Simulation summary

Formula	Symmetry	System	Method	Remark	Result
Ti5Al2C3	R-3m	Pd substituting for Al, 1 in 8	HSE	-	density of states within about 0.4 eV of the Fermi energy 0.321 states/eV per atom
Ba₂Ru₃O₁₀	P1̄	neutral Hᵢ center, 30-atom host supercell	r²SCAN	-	maximum host-atom displacement Δr_max 0.227 Å
Ga7P4Sb3	Cm	neutral Sb-on-P antisite (site 3 of 4), 42-atom cell	r²SCAN	-	mean radial shift ⟨Δr⟩ of the defect's first neighbours (negative if inward) 0.193 Å; maximum host-atom displacement Δr_max 0.203 Å
In₃Al₄As₄Sb₃	Cm	Mg_Al center (site 4 of 4), 1 out of 12	r2SCAN+SOC	doubtful: it includes the strain energy of another functional's geometry	ΔE_sub 0.2 eV
Mg₇TiH₁₆	Fm3̄m	neutral Mgᵢ center, 24-atom host supercell	mBEEF	-	density of states within about 0.4 eV of the Fermi energy 0.072 states/eV per atom; net spin magnetization integrated over the cell 0.137 Bohr magnetons; highest spin moment of any atom 0.194 Bohr magnetons
Ba₃SiO₅	I4/mcm	Zn_Si center, 1 out of 4	GGA-PBEsol	-	ΔE_sub 8.4 eV
YInO3	P63cm	Tl substituting for In, 1 in 6	MACE-MPA-0 (machine-learned potential)	-	ΔE_sub 2.3 eV
RaFeTeO₆	P312	neutral Fᵢ center, 27-atom cell, μ_i = μ_i(pure element)	r²SCAN	-	ΔE_f -1.5 eV
Au₃Ag₂Zn₂	C2/m	(001) surface, film thickness 6.3 Å	HISS	doubtful	workfunction 4.7 eV
famatinite Cu₃SbS₄	-	Ag_Sb center, 1 out of 4	r2SCAN-L	-	density of states within about 0.4 eV of the Fermi energy 0.467 states/eV per atom
Ti₆C₂NO₃	C2/m	neutral V_C center, 36-atom host supercell	HSEsol	-	density of states within about 0.4 eV of the Fermi energy 0.341 states/eV per atom
ScAl4N5	I-4m2	neutral Al vacancy (site 1 of 2), 50-atom cell, from the pure elements	r2SCAN+D3(BJ)-ATM	doubtful: it includes the strain energy of another functional's geometry	ΔE_f 9.3 eV
Co₂Si₃	-	thin film exposing the (0001) face, ca. 9 Å thick	r²SCAN	-	density of states within about 0.2 eV of the Fermi energy 0.650 states/eV per atom
AgAl	Fmm2	Cu_Ag center (site 2 of 4), 1 out of 12	r2SCAN+SOC	-	density of states within about 0.4 eV of the Fermi energy 0.342 states/eV per atom
Ti2Ir3Rh3	P-6m2	Mn substituting for Ti (site 2 of 2), 1 in 6	HSE	doubtful	ΔE_sub 2.2 eV
ordered GaP₀.₇₅Sb₀.₂₅	Cm	(010) surface, film thickness 5.9 Å	AM05	doubtful: it includes the strain energy of another functional's geometry	surface energy γ 0.7 J/m^2